Computed values

clean monoclinic HfO2(-111) surface, one impact of a neutral 25 eV Xe atom, incidence along the normal, b = 1.69 Å to O at the top and b = 0.10 Å to Hf at depth 0.9 Å below the top, aimed 0.1 Å from the highest Hf atom, slab at 0 K, when the force on the projectile is greatest; r2SCAN (remark: not checked against measurements; one trajectory, not a mean); E_pot relative to the resting slab plus the isolated projectile: 16.31 eV